Calculated properties

Q: What does HSE06 give for a Co-on-Ge substitution in tetragonal GeO2 (charge -2, spin 3/2, about D2h symmetry, nucleus: Ge with 6 O at 1.81 to 1.93 Å, 2.84 Å from the atom with the most spin, mean of 2 alike)?
A: The ⁷³Ge quadrupolar coupling constant is -32.0 MHz, the η_EFG is 0.07, the atomic spin population (Voronoi partitioning) is -0.001 electrons and the atomic s spin population ρs (PAW sphere) is -0.002 electrons.